r2SCAN meta-GGA predicts that Hf2FeCo (P4/mmm) has a Hf–Fe nearest-neighbor distance of 2.72 Å and a Hf–Co nearest-neighbor distance of 2.74 Å.

r2SCAN meta-GGA predicts that Ti3Rh2Pd (P4/mmm) has a Ti–Rh nearest-neighbor distance of 2.63 Å and a Ti–Pd nearest-neighbor distance of 2.78 Å.

r2SCAN+rVV10 gives Rb2InSbI6 (R3) a Sb–I nearest-neighbor distance of 3.03 Å, an In–I nearest-neighbor distance of 3.20 Å and a Rb–I nearest-neighbor distance of 3.71 Å.

r2SCAN+rVV10 gives C13H17N3O4 (P-1) a H–N nearest-neighbor distance of 1.03 Å, a C–H nearest-neighbor distance of 1.08 Å, an O–N nearest-neighbor distance of 1.24 Å, a C–O nearest-neighbor distance of 1.26 Å, a C–N nearest-neighbor distance of 1.30 Å and a smallest carbon–carbon separation d_min of 1.36 Å.